LiPF6 (R-3, No. 148) | PBE | average volume per atom 12.0 Å³/atom
LaZrN2I (Cmcm, No. 63) | r2SCAN+rVV10 | average volume per atom 22.2 Å³/atom
Ag2NiF6 (P21/c, No. 14) | r²SCAN | net spin moment 0.00 μB per atom
L21 Fe2TaGa | r²SCAN | theoretical density 11.30 g cm⁻³ | atomisation energy per atom 5.18 eV/atom | N(EF) 0.40 per eV per atom